GGA-PBEsol run on BaCuBiSe3 (P21/m) finished: volume = 27 Å^3/atom